Calculated properties

RPBE//r²SCAN+rVV10 run on Si(100)-(2×1):Cl with one Cl per dimer atom, etch step (*Si)2(*SiCl)SiCl + HCl(g) → (*Si)2SiCl2 + *SiHCl (HCl breaking the Si-Si dimer bond; doped with P; P in place of a subsurface Si, two bonds from the site), 1.18 nm² cell (remark: r2SCAN+rVV10 missed its lab check on barriers; a state is metallic, and so sensitive to the k-mesh; for very heavy doping, and the dopant's effect is uncertain by about 0.1 eV) finished: activation barrier (from the adsorbed state) = 2.24 eV, transition-state energy (relative to the separated reactants) = 2.27 eV, reverse barrier = 1.39 eV, overall barrier (largest rise from any state to a later one) = 2.27 eV
rev-vdW-DF2 run on cyclo[CH2CH2CH2CH2CH2CH] adsorbed on Al-terminated γ-TiAl(110) finished: net Bader charge on the adsorbate = -0.72 e, work function change on adsorption (one adsorbate per 1.37 nm²) = 0.04 eV, highest harmonic wavenumber of the adsorbate = 2962 cm-1
optB88-vdW//rev-vdW-DF2 run on the reaction SiH3Cl* → SiH2Cl* + H* on Si-terminated C54-TiSi2(111) precovered with 8.8 Si per nm², 1.36 nm² cell (remark: not checked against measurements) finished: reaction energy (each species adsorbed separately) = -0.45 eV
r²SCAN+rVV10 run on Al-doped 180° (010) domain wall (Al on the Hf site) in the polar orthorhombic Pca2_1 phase of Hf0.5Zr0.5O2, with the tetragonal pattern kept and the polar layers in register, cations ordered in planes that alternate along c, at -2% biaxial strain across the polar axis, charge -1, defect at (0, 0, 0) of the non-polar parent's cell, one defect per 53 Å² of wall, wall moving with oxygen staying in its cation tetrahedron (remark: not checked against measurements) finished: barrier for the same area of wall without the defect = 0.116 eV
PBEsol (partly with r²SCAN force constants) + T-matrix and Boltzmann transport run on c-diindium trioxide, Ge_{In} defect, S6-symmetric In site, charge +1, no free-carrier scattering, 1e20 defects/cm³ (remark: the same calculation in r2SCAN missed its lab check on dopants that give free carriers; the defect's scattering is probably a little low) finished: mean phonon-defect scattering rate from the force-constant change alone (0.5 THz) = 0.0060 ns⁻¹, mean phonon-defect scattering rate from the force-constant change alone (1 THz) = 0.082 ns⁻¹, mean phonon-defect scattering rate from the force-constant change alone (1.5 THz) = 0.40 ns⁻¹, mean phonon-defect scattering rate from the force-constant change alone (2 THz) = 1.5 ns⁻¹, mean phonon-defect scattering rate from the force-constant change alone (3 THz) = 16 ns⁻¹, mean phonon-defect scattering rate from the force-constant change alone (4 THz) = 27 ns⁻¹
RPBE on rescaled r²SCAN geometries run on cubic rhodium aluminide [Pm-3m] (remark: not checked against measurements) finished: bulk ballistic conductance per area at 300 K (along [001]) = 0.479 ×10¹⁵ S/m²
r²SCAN-D4//ωB97X-D3(BJ) run on gas-phase dissociative electron attachment e⁻ + RhCp(chd) → Rh(chd)⁻ + Cp, chd: 1,3-cyclohexadiene (remark: not checked against measurements) finished: thermochemical threshold energy at 0 K = 3.90 eV
LAK on r²SCAN geometries run on amorphous In-Ga-Zn-O (In:Ga:Zn = 1:3:6), O vacancy (charge +1; the missing O was bonded to 4 Zn; nearest metals Zn at 1.8 Å, Zn at 2.1 Å, Zn at 2.7 Å, Zn at 2.8 Å and Ga at 3.5 Å) (remark: not checked against measurements; a learned potential made the glass; this form is never the stable one in HSE06) finished: standard deviation of the whole ESR pattern from In, Ga and H hyperfine splittings = 11.3 mT, standard deviation of the whole ESR pattern from In, Ga and H hyperfine splittings (without the nucleus that adds most) = 4.6 mT, participation ratio of the spin (as a share of a cell of about 150 atoms) = 0.054
ωB97X-D3(BJ) run on gaseous NbH2Cp(CO)3 finished: dipole moment = 3.28 D
DFT (r2SCAN) run on wurtzite GaN with 8.33% Lu on the cation sublattice, (0001) film at -2% biaxial strain, one quasi-random Ga44Lu4N48 cell (remark: the same calculation in HSE06 missed its lab check) finished: calculated band gap (counting any defect levels) = 2.50 eV
LAK + Boltzmann transport run on Ru/NiSi(010), MnP-type substrate, one adsorbed Ru atom per cell, 114 Å² surface cell (remark: the same calculation in r2SCAN missed its lab check on pure metals) finished: diffuseness 1 - p of electron scattering (share of drift momentum lost, 0 if specular) = 0.729, added resistivity times thickness per surface of a thick film (averaged over current directions) = 15.87 μΩ cm nm, added resistivity times thickness per surface of a thick film (current along [100]) = 11.79 μΩ cm nm, added resistivity times thickness per surface of a thick film (current along [001]) = 19.95 μΩ cm nm, diffuse-scattering cross-section per defect = 37.6 Å², rise in resistivity times thickness over the clean surface's, scaled to one defect per nm² = 8.18 μΩ cm nm
RPBE + a wind-force scattering model run on cubic aluminium [Fm-3m], single Al self-diffusion hop by the vacancy mechanism, 2.83 Å jump with fractional vector 0, 0.5, 0.5 (remark: the same calculation in r2SCAN missed its lab check) finished: electron-wind coefficient K, the wind's effective charge times the resistivity (negative if pushed along the electron flow) (current along the jump) = -90 μΩ cm
r²SCAN+rVV10 run on amorphous Ta2O5 surface with an OH density of 4.7 nm⁻², tricarbonyl(trimethylenemethane)ruthenium adsorbed on a full inhibitor layer of ethanol (bound by EtOH + OH* → C2H5O* + H2O; 4.7 per nm²), less one molecule per cell,, 1.27 nm² cell (remark: one patch of a glass that a learned potential made; the slab has a lower form) finished: shortest distance from the molecule's H to an inhibitor's H = 2.16 Å, height of the precursor's Ru above the undisturbed layer's top heavy atom = 1.4 Å, net Bader charge of the adsorbed molecule = 0.00 e
DFT-PBEsol run on TiO2:Al (rutile, 2 Al_Ti + 1 V_O in 8 f.u.), lowest arrangement found, (110) film strained 50% of the way to the lattice of IrO2, space group Cm, the ideal rutile cell's axes a ≤ b (remark: not checked against measurements; the cell is polar, so this may be a frozen ferroelectric's response; undoped rutile TiO2 comes out much too soft; includes local shifts around the defects) finished: ionic polarization from formal charges = 16.6 μC/cm²
hybrid DFT (HSE06) run on single oxygen vacancy with an added NH unit near the amorphous HfO2/amorphous InGa3Zn2O8 heterointerface, 0.2 Å into the amorphous HfO2 from interface 1 (remark: one site in one model; not checked against measurements) finished: binding energy (positive if bound) relative to a free NH radical (charge 0 before and after) = 4.67 eV
r²SCAN+rVV10 run on epitaxial Ru strained to the in-plane lattice of Rh(110), 1 monolayer (remark: the slab's magnetism may be an artefact) finished: work function = 4.48 eV, shortest distance from the first layer to substrate Rh = 2.54 Å, Bader charge per atom of the first layer = 0.12 e, magnitude of the top layer's Hirshfeld spin moment per atom = 0.82 μB, top layer's d-band centre relative to the Fermi level = -1.53 eV
DFT (r2SCAN) run on interstitial O near the interface of Si4O5N2 on Si(001), 1.0 Å into the Si from interface 2, bonded to 2 Si at charge 0, Fermi level at the VBM of Si, against O2 molecules (remark: one site in one model; not checked against measurements) finished: formation energy (charge 0) = -4.16 eV
PBEsol on HSE06 geometries run on α-quartz silicon(IV) oxide, Sn_{Si}–B_{Si} center, charge 0, spin 1/2, about C1 symmetry, nucleus: B with 4 O at 1.40 to 1.50 Å, part of the defect, 1.5 Å from the atom with the most spin finished: isotropic ¹¹B hyperfine coupling a = -14.6 MHz, axial ¹¹B hyperfine coupling b (A∥ = a + 2b) = -2.33 MHz, quadrupole coupling eQVzz/h of ¹¹B = 1.04 MHz, net spin on the atom (in its Voronoi cell) = -0.011 electrons
DFT (LDA) run on KNbO3 with the perovskite structure, (001) film at +2% biaxial strain, space group Amm2, pseudocubic axes a ≤ b (remark: not checked against measurements; the cell is polar, so this may be a frozen ferroelectric's response) finished: ionic polarization from formal charges = 28.5 μC/cm²
DFT (r2SCAN) run on tetragonal titanium trialuminide [I4/mmm], interstitial H diffusion, at the highest saddle for diffusion in three dimensions, H next to 3 Al (remark: rough, from a coarse k-mesh) finished: relaxation volume = 2.7 Å³
HSE06 on r²SCAN geometries run on non-crystalline InGaZnO4, O atom (bonded to 2 Ga and 1 Zn; 3.53 Å from the defect) at an O vacancy holding two H (charge +2; as one H on metal and a hydroxyl; the missing O was bonded to 1 In and 2 Ga; nearest metals Ga at 1.9 Å, Ga at 2.1 Å, In at 2.3 Å, Zn at 2.9 Å and Zn at 3.1 Å) (remark: such values missed their lab check; a learned potential made the glass; includes a lasting rearrangement of the glass) finished: quadrupole coupling C_Q of ¹⁷O = 4.54 MHz
rev-vdW-DF2 run on parallel bilayer of WSi2N4 midway between AbBcBbA BcCaCcB and AbBcBbA CaAbAaC stacking, sites lettered from the bottom, anions in capitals, in an applied vertical field D/ε0, positive upward, atoms held fixed (remark: not checked against measurements) finished: energy relative to AbBcBbA BcCaCcB stacking at -2 V/nm = 10.46 meV per unit cell, energy relative to AbBcBbA BcCaCcB stacking at -1 V/nm = 11.03 meV per unit cell, energy relative to AbBcBbA BcCaCcB stacking at -0.4 V/nm = 11.37 meV per unit cell, energy relative to AbBcBbA BcCaCcB stacking at 0 V/nm = 11.60 meV per unit cell, energy relative to AbBcBbA BcCaCcB stacking at 0.4 V/nm = 11.82 meV per unit cell, energy relative to AbBcBbA BcCaCcB stacking at 1 V/nm = 12.16 meV per unit cell
HSE06 ΔSCF on r²SCAN+rVV10 geometries run on clean m-HfO2(-111), C atom (bonded to 2 H, C and Zn) of intact adsorbed ZnEt2, coverage 0.76 per nm² (remark: its lab check passed, but had no case like this) finished: core-level C 1s binding energy (from the vacuum level of the adsorbate-free surface, calibrated to one measured line) = 288.86 eV
PBE0-D3(BJ)//ωB97X-D3(BJ) run on the gas-phase dissociative ionization e⁻ + C2F5Cl → C2F5⁺ + Cl + 2 e⁻, parent molecule: chloropentafluoroethane finished: thermochemical threshold energy at 0 K = 12.81 eV
PBEsol on HSE06 geometries run on β-trisilicon tetranitride, Pt_{i} defect, charge -1, spin 1/2, about C3h symmetry, nucleus: Si with 4 N at 1.72 to 1.74 Å, 3.97 Å from the atom with the most spin, mean of 6 alike (remark: this charge is never the stable one; the isotropic part lacks core polarization) finished: isotropic ²⁹Si hyperfine coupling a = 0.02 MHz, axial ²⁹Si hyperfine coupling b (A∥ = a + 2b) = -0.36 MHz
DFT (r2SCAN) run on a-InZnO (In:Zn = 5:1), O atom (bonded to 3 In and 1 Zn; 3.51 Å from the defect) at interstitial H (charge -1; as a hydroxyl; nearest metals In at 2.7 Å, In at 2.8 Å, In at 2.8 Å, In at 2.8 Å and In at 2.9 Å) (remark: not checked against measurements; a learned potential made the glass; metals trap two of the electrons, and in HSE06 such forms are almost never as stable as charge +1; includes a lasting rearrangement of the glass; without the cell's charged background, about 0.2 eV higher per unit of positive charge; with the core hole its sign may differ) finished: initial-state O 1s binding-energy shift (relative to its element's mean in the defect-free film) = -0.30 eV, initial-state O 1s binding-energy shift (relative to the same atom without the defect) = -0.27 eV
LAK run on an O vacancy in a stack of monoclinic ZrO2(010) between TiN(001) electrodes with 5.5 more O per nm², 4.2 Å from the electrode's outer plane at interface 2, in the monoclinic ZrO2, at a site bonded to 3 Zr, 9.2×10¹³ per cm² (remark: one site in one model; not checked against measurements) finished: formation energy at the electrode's Fermi level (against O2 molecules) = 4.68 eV, scavenging energy to move this site's O into the electrode (negative if favourable) (on an inner site of the electrode's N, which is pushed towards the interface or into it) = 3.99 eV, scavenging energy to move this site's O into the electrode (negative if favourable) (in a vacancy of N that the electrode already has) = -0.05 eV, energy to move this site's O to the nearer interface (negative if favourable) = 2.73 eV
transition-state theory on ωB97M(2)//PBE0-D3(BJ) run on gas-phase reaction Hf(iPr)Cl3 → HfHCl3 + propene (remark: not checked against measurements) finished: log10 of the high-pressure rate constant in s⁻¹ (200 °C) = -1.7, log10 of the high-pressure rate constant in s⁻¹ (300 °C) = 0.8, log10 of the high-pressure rate constant in s⁻¹ (400 °C) = 2.7
DFT (r2SCAN) run on a-InGaO (In:Ga = 1:1), H atom (neighbours Ga at 1.76 Å (which has 4 O), In at 1.98 Å (4 O); nearest O at 2.47 and 2.53 Å) at interstitial H (charge -1; as H on metal; nearest metals Ga at 1.8 Å, In at 2.0 Å, In at 2.7 Å, In at 3.1 Å and In at 3.4 Å) (remark: such values missed their lab check, which had only other elements; a learned potential made the glass; usually not the lowest form at this charge; includes a lasting rearrangement of the glass) finished: quadrupole coupling C_Q of ²H = 0.066 MHz, field-gradient asymmetry η = 0.05
DFT (r2SCAN) run on cubic copper [Fm-3m], C_{i} defect, most stable site, C next to 6 Cu, C taken from CH4 with release of H2 (remark: this method missed its lab check on heats of solution) finished: solution energy (without zero-point energy) = 3.94 eV, solution energy (with zero-point energy) = 3.38 eV
r²SCAN+rVV10 run on lone Na atom on free-standing graphene with a divacancy edge-decorated by one H per rim atom (4 rim atoms), where it lands finished: Bader charge of Na = 0.93 e, shortest Na-C distance = 2.57 Å
PBE0-D3(BJ)//ωB97X-D3(BJ) run on gas-phase negative ion formation via e⁻ + CaBr2 → CaBr + Br⁻ (remark: not checked against measurements) finished: thermochemical threshold energy at 0 K = 1.03 eV